Calculated properties

amorphous InGaZnO4 generated with a cooling rate of 270 K/ps, O atom (of a hydroxyl; neighbours Ga at 2.00 Å (which has 4 O), Zn at 2.04 Å (4 O), Zn at 2.10 Å (4 O); H at 0.983 Å; 0.98 Å from the defect) at interstitial H (charge +1; as a hydroxyl; nearest metals Ga at 2.4 Å, Zn at 2.4 Å, Zn at 2.6 Å, Zn at 2.9 Å and Zn at 3.2 Å) | LAK ΔSCF on r2SCAN geometries (remark: a learned potential made the glass; without the cell's charged background, about 0.2 eV higher per unit of positive charge) | core-electron binding energy shift ΔCEBE of O 1s from the O mean in the defect-free film: 2.12 eV
amorphous Ga-Zn oxide (Ga:Zn = 5:1), O atom (of those within 4 Å) whose 1s level changes most at interstitial H (charge -1) | r2SCAN ΔSCF (remark: not checked against measurements; a learned potential made the glass; without the cell's charged background, about 0.2 eV higher per unit of positive charge; some sites include a lasting rearrangement of the glass; most sites probably have a lower form) | O 1s BE shift vs. the defect-free film's O mean (average of 8 sites): -0.60 eV | lowest of 8 site-resolved oxygen 1s binding-energy shifts, with the oxygen mean in the defect-free film taken as zero: -0.97 eV | highest O 1s core-level shift among 8 sites, relative to the mean O 1s binding energy of the defect-free film: -0.20 eV | chemical shift of the O 1s binding energy with respect to its average in the defect-free film, averaged over the 3 O atoms bound to 2 Ga and 1 Zn: -0.82 eV | mean O 1s core-level binding-energy shift over the 5 sites bonded to 3 Ga (relative to the O mean in the defect-free film): -0.47 eV
SiO2 on Si(001) under 1.5% biaxial tension, O atom (bonded to 2 Si at 1.63 Å with an angle of 151°; 6.0 Å from the defect's centre; 5.0 Å into the amorphous SiO2 from the interface) at interstitial H (charge +1; 4.7 Å into the amorphous SiO2 from the interface) in a stack | r2SCAN ΔSCF on HSE06 geometries (remark: atoms' shifts narrowly missed their lab check; one small model of the interface) | O 1s core-level shift relative to the same atom in the defect-free structure: 0.46 eV
amorphous In-Ga-Zn oxide (In:Ga:Zn = 3:1:2), O atom (of a hydroxyl; neighbours Zn at 1.99 Å (which has 4 O), Zn at 2.04 Å (3 O), In at 2.40 Å (6 O); H at 0.995 Å; 1.0 Å from the defect) at interstitial H (charge -1; as a hydroxyl; nearest metals Zn at 2.4 Å, Zn at 2.4 Å, Zn at 2.5 Å, In at 2.8 Å and In at 2.9 Å) | HSE06 ΔSCF on r2SCAN geometries (remark: a learned potential made the glass; metals trap two of the electrons, and in HSE06 such forms are almost never as stable as charge +1; without the cell's charged background, about 0.2 eV higher per unit of positive charge) | core-electron binding energy shift ΔCEBE of O 1s from the O mean in the defect-free film: 0.78 eV
amorphous indium-zinc oxide (1:5 In:Zn), O atom (neighbours Zn at 1.95 Å (which has 4 O), Zn at 1.96 Å (4 O), Zn at 1.98 Å (4 O), Zn at 2.04 Å (4 O)), melt-quench model no. 1, without defects | HSE06 ΔSCF on r2SCAN geometries (remark: not checked against measurements; a learned potential made the glass) | core-electron binding energy shift ΔCEBE of O 1s from the O mean in the defect-free film: 0.25 eV
monoclinic HfO2 (P21/c), vacancy of Hf next to interstitial H, charge -3, atom: O with 3 Hf at 2.03 to 2.15 Å, 2.4 Å from the defect | r2SCAN ΔSCF (remark: such values missed their lab check) | O 1s BE shift referenced to the same crystallographic site in the pristine host: -1.37 eV | O 1s core-level shift with respect to the site-averaged pristine bulk value: -1.13 eV | O 1s initial-state CLS vs. the equivalent site in defect-free bulk: -1.36 eV | final-state term of the O 1s CLS (referenced to the equivalent site in the defect-free bulk): -0.01 eV
amorphous Al2O3 on amorphous SiO2, O atom (bonded to 3 Al at 1.72 to 1.83 Å; 4.7 Å into the amorphous Al2O3 from the interface) in a stack | PBEsol ΔSCF on HSE06 geometries (remark: atoms' shifts narrowly missed their lab check; one small model of the interface) | ΔBE(O 1s) vs. the amorphous Al2O3 interior mean: -0.55 eV | O 1s binding-energy shift in the initial-state approximation, referenced to the mean line inside the amorphous Al2O3 layer: -0.73 eV | final-state contribution to the O 1s core-level shift relative to the mean line inside the amorphous Al2O3: 0.18 eV
HfO2/SiO2/Si(001), O atom (bonded to 2 Si at 1.63 to 1.64 Å with an angle of 124°; 1.7 Å into the amorphous SiO2 from the SiO2/HfO2 interface nearest the channel's lower face) in a stack | r2SCAN ΔSCF on HSE06 geometries (remark: atoms' shifts narrowly missed their lab check; one small model of the interface) | O 1s binding energy minus its mean inside the amorphous SiO2 on the top side of the channel: 0.29 eV
clean NiSi(010) (Pnma setting, b the shortest axis), O atom (in O3Ru; bonded to Ru, and to Si of the surface) of reacted RuO4 (split into O3Ru (on Ni and Si) and O (on Si)), adsorption density 0.89 nm⁻² | r2SCAN ΔSCF on r2SCAN+rVV10 geometries (remark: not checked against measurements; the thin slab distorts; the surface is metastable, as it has a lower form; other products may be lower) | O 1s binding energy shift relative to O bonded to Ru in gas-phase RuO4 (work function of the adsorbate-free surface added): -5.50 eV | O 1s initial-state shift vs. Ru-bound O in RuO4(g), adsorbate-free surface work function added: -2.96 eV | O 1s core-level shift minus its initial-state part, both relative to O bonded to Ru in gas-phase RuO4 and with the adsorbate-free surface work function added: -2.54 eV
α-cristobalite SiO2 (101) with silanol number αOH = 4.9 nm⁻² (single silanols), O atom (in C4H10AlO4; bonded to C and Al; accepting an H bond from O) of the adsorbed product of the step O-AlMe(OiPr)* + O3 → O-Al(OiPr)(CH2-OOOH)* (earlier: AlMe2(OiPr) monomer binds at O-H and loses Me as CH4), adsorption density 0.61 nm⁻² | PBEsol ΔSCF on r2SCAN+rVV10 geometries (remark: not checked against measurements; the product may have lower forms) | O 1s CLS vs. the central O of C–O–Al in gaseous Me2AlOiPr: 0.10 eV
a-InGaZnO (In:Ga:Zn = 4:1:1), hydroxyl's O at interstitial H (charge -1; with two electrons trapped on metals) | r2SCAN ΔSCF (remark: a learned potential made the glass; without the cell's charged background, about 0.2 eV higher per unit of positive charge; some sites may ionize in a larger cell; some sites aren't minima in HSE06; some sites include a lasting rearrangement of the glass; most sites are probably less stable than at charge +1) | O 1s BE shift vs. the defect-free film's O mean (average of 16 sites): 1.10 eV | lowest of 16 site-resolved oxygen 1s binding-energy shifts, with the oxygen mean in the defect-free film taken as zero: 0.43 eV | highest O 1s core-level shift among 16 sites, relative to the mean O 1s binding energy of the defect-free film: 1.99 eV | mean O 1s core-level binding-energy shift over the 3 sites bonded to 2 In (relative to the O mean in the defect-free film): 1.15 eV | chemical shift of the O 1s binding energy with respect to its average in the defect-free film, averaged over the 3 O atoms bound to 2 In and 1 Zn: 0.65 eV | mean O 1s core-level binding-energy shift over the 4 sites bonded to 3 In (relative to the O mean in the defect-free film): 1.28 eV
amorphous indium-zinc oxide (5:1 In:Zn), O atom (neighbours In at 2.14 Å (which has 6 O), In at 2.20 Å (5 O), In at 2.21 Å (6 O), In at 2.23 Å (6 O); 3.87 Å from the defect) at interstitial H (charge -1; as H on metal; nearest metals In at 1.9 Å, In at 2.0 Å, In at 2.7 Å, In at 2.9 Å and In at 3.4 Å) | LAK ΔSCF on r2SCAN geometries (remark: not checked against measurements; a learned potential made the glass; usually not the lowest form at this charge; includes a lasting rearrangement of the glass; without the cell's charged background, about 0.2 eV higher per unit of positive charge) | core-electron binding energy shift ΔCEBE of O 1s from the O mean in the defect-free film: -0.06 eV
amorphous Al2O3 on an amorphous In3GaZn2O8 substrate, O atom (bonded to 2 Al at 1.73 to 1.74 Å with an angle of 138°; 4.9 Å from the defect's centre; 1.8 Å into the amorphous Al2O3 from the interface) at an O vacancy (charge +2; 2.8 Å into the amorphous In3GaZn2O8 from the interface) in a stack | HSE06 ΔSCF (remark: atoms' shifts narrowly missed their lab check; one small model of the interface; includes a wider rearrangement of the stack; atoms move off their sites) | O 1s core-level shift relative to the same atom in the defect-free structure: 0.75 eV
Ga2O3 in the amorphous phase, O atom (of a hydroxyl; neighbours Ga at 1.87 Å (which has 4 O), Ga at 1.95 Å (5 O); H at 1.002 Å; 1.0 Å from the defect) at interstitial H (charge +1; as a hydroxyl; nearest metals Ga at 2.4 Å, Ga at 2.4 Å, Ga at 2.7 Å, Ga at 2.7 Å and Ga at 2.7 Å) | HSE06 ΔSCF on r2SCAN geometries (remark: a learned potential made the glass; without the cell's charged background, about 0.2 eV higher per unit of positive charge) | core-electron binding energy shift ΔCEBE of O 1s from the O mean in the defect-free film: 1.03 eV
amorphous indium-gallium oxide (1:2 In:Ga), O atom (of those within 4 Å) whose 1s level changes most at an O vacancy holding one H (charge +1) | HSE06 ΔSCF on r2SCAN geometries (remark: not checked against measurements; a learned potential made the glass; without the cell's charged background, about 0.2 eV higher per unit of positive charge; some sites include a lasting rearrangement of the glass) | O 1s BE shift vs. the defect-free film's O mean (average of 6 sites): 0.35 eV | lowest of 6 site-resolved oxygen 1s binding-energy shifts, with the oxygen mean in the defect-free film taken as zero: -0.08 eV | highest O 1s core-level shift among 6 sites, relative to the mean O 1s binding energy of the defect-free film: 0.85 eV
HfO2 (amorphous) between the (0001) faces of two ruthenium electrodes, O atom (bonded to 4 Hf at 2.05 to 2.69 Å; 2.1 Å from the defect's centre; 3.4 Å into the amorphous HfO2 from the electrode's outer plane) at an O vacancy (2.2 Å into the amorphous HfO2 from the electrode's outer plane) in a stack | PBEsol ΔSCF on r2SCAN geometries (remark: atoms' shifts narrowly missed their lab check; one small model of the interface; the stack has a lower, rebuilt form; includes a wider rearrangement of the stack) | O 1s core-level shift relative to the same atom in the defect-free structure: 0.29 eV | initial-state contribution to the O 1s core-level shift relative to the same atom without the defect: 0.46 eV | final-state relaxation contribution to the O 1s BE shift vs. the same atom with no defect: -0.17 eV
bare Co(0001), O atom (in ClMoO2; bonded to Mo, and to 3 Co of the surface) of reacted MoO2Cl2 (split into ClMoO2 (on Co) and Cl (on Co)), coverage 1.19 per nm² | PBEsol ΔSCF on r2SCAN+rVV10 geometries (remark: not checked against measurements; other products may be lower) | O 1s binding energy shift relative to O bonded to Mo in gas-phase MoO2Cl2 (work function of the adsorbate-free surface added): -2.59 eV
sapphire (Al2O3), Ni-on-Al substitution, charge +1, atom: O with 1 Ni at 1.88 Å and 3 Al at 1.88 to 2.03 Å, 1.9 Å from the defect | r2SCAN ΔSCF (remark: such values missed their lab check) | O 1s binding energy shift with respect to the pristine bulk: 0.26 eV | initial-state component of the oxygen 1s XPS chemical shift, referenced to the defect-free host: 1.22 eV | final-state contribution to the O 1s core-level shift relative to the perfect crystal: -0.96 eV
a-InGaZnO (In:Ga:Zn = 1:2:1), O atom (neighbours Ga at 1.84 Å (which has 4 O), Ga at 1.92 Å (4 O), Zn at 2.03 Å (4 O); 2.14 Å from the defect) at an O vacancy (charge 0; the missing O was bonded to 1 In, 2 Ga and 1 Zn; nearest metals Ga at 1.6 Å, In at 1.7 Å, Ga at 2.1 Å, Zn at 2.5 Å and Zn at 3.6 Å) | r2SCAN ΔSCF (remark: not checked against measurements; a learned potential made the glass) | core-electron binding energy shift ΔCEBE of O 1s from the O mean in the defect-free film: -0.22 eV
amorphous Ga-Zn oxide (Ga:Zn = 1:5), O atom (of a hydroxyl; neighbours Zn at 1.94 Å (which has 4 O), Zn at 2.08 Å (4 O), Zn at 2.12 Å (4 O); H at 0.967 Å; 0.97 Å from the defect) at interstitial H (charge +1; as a hydroxyl; nearest metals Zn at 2.4 Å, Zn at 2.6 Å, Zn at 2.6 Å, Zn at 2.6 Å and Zn at 2.7 Å) | LAK ΔSCF on r2SCAN geometries (remark: a learned potential made the glass; without the cell's charged background, about 0.2 eV higher per unit of positive charge) | core-electron binding energy shift ΔCEBE of O 1s from the O mean in the defect-free film: 2.00 eV
TiN(001)/monoclinic HfO2(010)/TiN(001) capacitor with excess oxygen (7.5 atoms/nm²), O atom (bonded to 2 Ti at 1.76 to 2.13 Å and 1 Hf at 2.09 Å; 3.1 Å from the defect's centre; 2.0 Å into the monoclinic HfO2(010) from the electrode's outer plane) at Si on Hf's site (3.4 Å into the monoclinic HfO2(010) from the electrode's outer plane) in a stack | LAK ΔSCF on r2SCAN geometries (remark: atoms' shifts narrowly missed their lab check; one small model of the interface) | O 1s core-level shift relative to the same atom in the defect-free structure: 0.08 eV
amorphous Al2O3 sandwiched between Mo(110) electrodes with 6.2 additional O atoms/nm², O atom (bonded to 2 Al at 1.70 to 1.85 Å and 1 Mg at 1.98 Å; bonded to the added Mg; 3.3 Å into the amorphous Al2O3 from the electrode's outer plane) at Mg on Al's site (2.5 Å into the amorphous Al2O3 from the electrode's outer plane) in a stack | PBEsol ΔSCF on r2SCAN geometries (remark: atoms' shifts narrowly missed their lab check; one small model of the interface; the stack has a lower, rebuilt form) | O 1s core-level shift relative to the same atom in the defect-free structure: -0.78 eV | initial-state contribution to the O 1s core-level shift relative to the same atom without the defect: -0.80 eV | final-state relaxation contribution to the O 1s BE shift vs. the same atom with no defect: 0.02 eV
clean Ru(0001) surface, O atom (bonded to S, and to Ru of the surface; one of 2 alike) of intact adsorbed SO2, adsorption density 0.99 nm⁻² | r2SCAN ΔSCF on r2SCAN+rVV10 geometries (remark: not checked against measurements) | O 1s binding energy shift relative to O bonded to S in gas-phase SO2 (work function of the adsorbate-free surface added): -4.60 eV | O 1s initial-state shift vs. S-bound O in SO2(g), adsorbate-free surface work function added: -0.61 eV | O 1s core-level shift minus its initial-state part, both relative to O bonded to S in gas-phase SO2 and with the adsorbate-free surface work function added: -3.99 eV
rutile GeO2, O vacancy, charge +2, atom: O with 3 Ge at 1.82 to 2.14 Å, 2.2 Å from the defect | PBEsol ΔSCF on r2SCAN geometries (remark: such values missed their lab check) | O 1s binding energy shift with respect to the pristine bulk: 1.12 eV
amorphous Al2O3 on an amorphous InGaZn4O7 substrate, O atom (bonded to 2 Al at 1.83 to 2.03 Å and 2 Zn at 1.96 to 2.00 Å; bonded to the added Al; 0.6 Å into the amorphous InGaZn4O7 from the interface) at Al on Zn's site with added H (charge +2; 2.2 Å into the amorphous InGaZn4O7 from the interface) in a stack | PBEsol ΔSCF on HSE06 geometries (remark: atoms' shifts narrowly missed their lab check; one small model of the interface; includes a wider rearrangement of the stack) | O 1s core-level shift relative to the same atom in the defect-free structure: 0.92 eV | initial-state contribution to the O 1s core-level shift relative to the same atom without the defect: 0.83 eV | final-state relaxation contribution to the O 1s BE shift vs. the same atom with no defect: 0.09 eV
a-SiO2 on a-InGaZnO4 (model 2), O atom (bonded to 1 H at 0.97 Å and 2 Ga at 1.95 Å; bonded to the added H; 4.1 Å into the amorphous InGaZnO4 from the interface) at N on O's site with added H (charge +4; spin moment 2 μB; 2.6 Å into the amorphous InGaZnO4 from the interface) in a stack | PBEsol ΔSCF on HSE06 geometries (remark: atoms' shifts narrowly missed their lab check; one small model of the interface; the mean of any spin-split line; includes a wider rearrangement of the stack) | O 1s core-level shift with respect to the mean binding energy in the interior of a-InGaZnO4 without the defect: 3.04 eV
amorphous ZrO2 on an amorphous Al2O3 substrate, O atom (bonded to 3 Al at 1.77 to 1.84 Å; 2.6 Å from the defect's centre; 3.8 Å into the amorphous Al2O3 from the interface) at an O vacancy (charge +2; 5.2 Å into the amorphous Al2O3 from the interface) in a stack | PBEsol ΔSCF on HSE06 geometries (remark: atoms' shifts narrowly missed their lab check; one small model of the interface; includes a wider rearrangement of the stack) | O 1s core-level shift relative to the same atom in the defect-free structure: 0.53 eV | initial-state contribution to the O 1s core-level shift relative to the same atom without the defect: 0.52 eV | final-state relaxation contribution to the O 1s BE shift vs. the same atom with no defect: 0.01 eV
hexagonal La2O3 (P-3m1, No. 164), C-on-La substitution, charge +1, on the O site with 4 La at 2.37 to 2.45 Å, atom: O with 1 C at 1.31 Å and 3 La at 2.68 to 2.98 Å, 1.3 Å from the defect | HSE06 ΔSCF on r2SCAN geometries (remark: such values missed their lab check) | O 1s BE shift referenced to the same crystallographic site in the pristine host: 2.53 eV | O 1s core-level shift with respect to the site-averaged pristine bulk value: 2.66 eV
HfO2/SiO2 on strained Si0.75Ge0.25(001) lattice-matched in plane to Si, O atom (bonded to 1 Si at 1.66 Å and 1 P at 1.66 Å with an angle of 152°; bonded to the added P; 0.1 Å into the Si0.75Ge0.25 from the Si0.75Ge0.25/SiO2 interface at the channel's upper face) at a Si dangling bond (backed by one Ge, one O and one Si) with P in place of the Si (charge 0; 0.5 Å into the Si0.75Ge0.25 from the Si0.75Ge0.25/SiO2 interface at the channel's upper face) in a stack | r2SCAN ΔSCF on HSE06 geometries (remark: atoms' shifts narrowly missed their lab check; one small model of the interface; the alloy is an ordered stand-in) | O 1s core-level shift relative to the same atom in the defect-free structure: 0.10 eV
amorphous indium-zinc oxide (1:1 In:Zn), O atom (neighbours Zn at 1.96 Å (which has 4 O), In at 2.12 Å (5 O), In at 2.13 Å (5 O), In at 2.23 Å (5 O); 3.53 Å from the defect) at an O vacancy (charge +2; the missing O was bonded to 4 In; nearest metals In at 1.8 Å, In at 2.3 Å, In at 2.7 Å, In at 2.7 Å and In at 3.4 Å) | HSE06 ΔSCF on r2SCAN geometries (remark: not checked against measurements; a learned potential made the glass; the structure isn't a minimum in HSE06; includes a lasting rearrangement of the glass; without the cell's charged background, about 0.2 eV higher per unit of positive charge) | core-electron binding energy shift ΔCEBE of O 1s from the O mean in the defect-free film: 0.43 eV
Al2O3 on GaN(0001), O atom (bonded to 3 Al at 1.76 to 1.85 Å; 5.2 Å into the amorphous Al2O3 from the interface at the Ga face (0001) of GaN) in a stack | HSE06 ΔSCF (remark: atoms' shifts narrowly missed their lab check; one small model of the interface; the glass has partly ordered) | ΔBE(O 1s) vs. the amorphous Al2O3 interior mean: -0.07 eV
amorphous HfO2 on an amorphous Al2O3 substrate, O atom (bonded to 1 Al at 1.81 Å and 4 Hf at 2.06 to 2.71 Å; 2.3 Å from the defect's centre; 0.5 Å into the amorphous HfO2 from the interface) at an O vacancy (charge -1; spin moment 1 μB; 1.7 Å into the amorphous HfO2 from the interface) in a stack | PBEsol ΔSCF on HSE06 geometries (remark: atoms' shifts narrowly missed their lab check; one small model of the interface; the mean of any spin-split line; includes a wider rearrangement of the stack) | O 1s core-level shift relative to the same atom in the defect-free structure: -0.20 eV